DFT results

* Ru(acac)2(CO)2 adsorbed on Ru(10-15) precovered with 10.6 B per nm², 1.69 nm² cell, acac: acetylacetonate: rev-vdW-DF2 (remark: this method missed its lab check on clean surfaces; the surface itself rearranges; an adsorbed state may be short-lived; the search may have missed a lower arrangement of the layer; the clean surface was searched harder than the layer; it binds differently on the clean surface) E_ads − E_ads(clean surface), positive if weaker 0.74 eV
* chd adsorbed on Mo(110) precovered with 1.1 PhMe per nm², 1.75 nm² cell, chd: 1,3-cyclohexadiene: RPBE//rev-vdW-DF2 (remark: the same calculation in rev-vdW-DF2 missed its lab check on clean surfaces; the clean surface's cell may differ in width) E_ads − E_ads(clean surface), positive if weaker 0.29 eV
* Rh(acac)(CO)2 adsorbed on Rh(211) precovered with 11.2 B per nm², 1.78 nm² cell, acac: acetylacetonate: r²SCAN+rVV10//rev-vdW-DF2 (remark: the same calculation in rev-vdW-DF2 missed its lab check on clean surfaces; the surface itself rearranges; an adsorbed state may be short-lived; the slab's lower magnetic state isn't used; it binds differently on the clean surface) E_ads − E_ads(clean surface), positive if weaker 0.91 eV